According to HSE06-D3(BJ)//r²SCAN+rVV10 with a CCSD(T) cluster correction, the etch step (*O)Si(OH)3 + H2O(g) → *OH + Si(OH)4(g) (H2O breaking the last Si-O back bond; once the site has reacted with 2 H2O) on OH-functionalized amorphous SiO2 at 4.1 OH/nm² (at the Si that starts bonded to O at 1.61, O at 1.61, O at 1.63 and O at 1.65 Å, whose 1.63 Å bond breaks, 1.45 nm² cell) (remark: not checked against measurements; one patch of a glass that a learned potential made; one site of one small amorphous model; the surface is metastable, as it has a lower form) has an adsorption energy ΔE_ads of the unreacted species (more negative = more strongly bound) of -0.65 eV, a ΔE_rxn with reactants and products at infinite separation of 1.00 eV and a reaction energy before product desorption (relative to isolated reactants) of -0.38 eV.
According to harmonic transition-state theory on RPBE//rev-vdW-DF2, SiH3CH3(ads) → SiH2CH3(ads) + H(ads) on TiSi(210) (Si termination, b < c < a setting) has a log10 k_fwd (s⁻¹) at 200 °C of 10.7, a log10 k_fwd (s⁻¹) at 300 °C of 11.2, a log10 k_fwd (s⁻¹) at 400 °C of 11.5, a log10 of the backward rate constant in site⁻¹ s⁻¹ at 300 °C and unit coverages of 10.0 and a log10 of the reactive sticking coefficient at 300 °C of -2.6.
At the r²SCAN with spin–orbit coupling + Boltzmann transport with a constant mean free path level, hexagonal ZrRuP (r2SCAN structure) (remark: the same calculation in r2SCAN missed its lab check; so anisotropic that a polycrystal's value can lie far from the mean) shows a 295 K Hall concentration (unsigned, from the mean Hall coefficient) of 0.915 ×10²² cm⁻³ and a Hall mobility μ_H at 295 K per nanometer of mean free path of 4.21 cm²/(V s).
According to PBE0-D3(BJ), gaseous AlF3(SMe2) has a μ of 6.06 D, an orbital energy of the HOMO of -8.76 eV, a computed energy difference between the LUMO and the HOMO of 8.18 eV, a zero-point vibrational energy of 225.0 kJ mol⁻¹, a S°(298 K) of 414 J/(mol K) and a harmonic ν̃ of the most intense IR band of 380 cm^-1.
According to LC-ωPBE-D3(BJ)/SMD//B3LYP-D4, the aqueous process yielding SiF(OH)(OSiH3)(OP(O)(OH)2) + SiH3(OH) from H3PO4 + SiF(OH)(OSiH3)2 (undissociated molecules at 1 mol/L in pure water, no explicit solvent) (remark: checked against only a few measurements) has a ΔG at 25 °C of 14.2 kJ mol⁻¹.
At the HSE level, a-Al2O3/a-SiO2 interface with a nearby oxygen vacancy (1.7 Å into the amorphous SiO2 from interface 1, at a site bonded to 2 Si) (remark: one site in one model; a metastable level; this method missed its lab check; includes rebonding) shows a vertical trap level E_T − E_V(a-Al2O3) for charge +1 → 0 of 5.70 eV, a reorganization energy in the final charge state, q = +1 → 0 of 3.37 eV, a vertical trap level E_T − E_V(a-Al2O3) for charge 0 → +1 of -0.09 eV, a reorganization energy in the final charge state, q = 0 → +1 of 2.42 eV and a ΔQ between the relaxed geometries of charge states +1 and 0 of 13.1 amu^½ Å.
At the transition-state theory on optB88-vdW//r²SCAN+rVV10 level, the reaction O-[C5H15N2Si]* + MoO2Cl2 → O-MoO2Cl* + [C5H15N2Si]Cl at a full inhibitor layer of tris(dimethylamino)(methyl)silane (bound by SiMe(NMe2)3 + H* → SiC5H15N2* + C2H7N; 1.8 per nm²), less one molecule per cell, on a-Al2O3 with an OH site density of 7.2 sites/nm² (1.11 nm² cell, gas at 10 Pa) (remark: not checked against measurements; an unconfirmed saddle; one patch of a glass that a learned potential made; the slab has a lower form; with estimated vibrations) shows a log10(r_net / s⁻¹) per site at 250 °C, competing reactions neglected of 1.7, a log10(r_net / s⁻¹) per site at 400 °C, competing reactions neglected of 1.7 and a log10(r_net / s⁻¹) per site at 550 °C, competing reactions neglected of 1.3.
At the RPBE//PBE0-D3(BJ) level, the gas-phase reaction Al(CH3CH(CH2)CH3)2Cp → AlH(CH3CH(CH2)CH3)Cp + CH3C(CH2)CH3 (remark: the same calculation in ωB97M-V missed its lab check on main-group barriers) shows a ΔH‡(298 K), single step of 114.9 kJ mol⁻¹.
At the RPBE level, a Si dangling bond (backed by three Si, a centre of the Pb family) near the interface of Si2N2O on Si(001) (0.8 Å into the Si from interface 1, total charge 0, reaction: Si• + HF → Si-F + H) (remark: one path at one site in one model; the released atom ends up bonded, not free; an end point may not be fully relaxed; not checked against measurements) shows a ΔE_TS vs. DB⁰ + HF(g) of 1.54 eV, a final-state energy on the reaction path, measured from the unreacted neutral dangling bond and isolated HF of 0.02 eV and a ΔE(∞), reactants and products each at infinite separation of 0.97 eV.
At the r²SCAN+rVV10 level, HfO2:La (Pca2₁, 6.25% cation-site substitution, 1.56% of O sites vacant for charge balance) ((111) film at +2% biaxial strain, one quasi-random Hf30La2O63 cell) shows a cell volume normalised by the number of cation sites of 34.55 Å³, an average anion off-centring along the polar direction, relative to the fluorite sites of 0.255 Å and an in-plane film stress, averaged over the two in-plane directions (tensile > 0) of 6.4 GPa.
At the HSE level, Hf2In5 [P4/mbm] (r2SCAN structure) shows an areal ballistic conductance for transport normal to the (001) plane of 0.537 ×10¹⁵ S/m², an areal ballistic conductance for transport normal to the (100) plane of 0.217 ×10¹⁵ S/m², an areal ballistic conductance for transport normal to the (110) plane of 0.206 ×10¹⁵ S/m², an areal ballistic conductance for transport normal to the (101) plane of 0.519 ×10¹⁵ S/m² and an areal ballistic conductance for transport normal to the (111) plane of 0.503 ×10¹⁵ S/m².
According to PBEsol + Landauer transport, the bcc Mo(110)/melt-quenched TiN/bcc Mo(110) junction with a TiN thickness of about 15 Å (the lowest in energy of 3 small samples, listed from the bottom up, close-packed rows parallel) (remark: the same calculation in r2SCAN missed its lab check on sharp joins of pure metals; a learned potential made the glass) has an AR of 4.66 fΩ m², a 1 − T̄ (T̄ = mean electron transmission probability) of 84.8 % and a specific Landauer conductance (per unit area) of 0.1820 ×10¹⁵ S/m².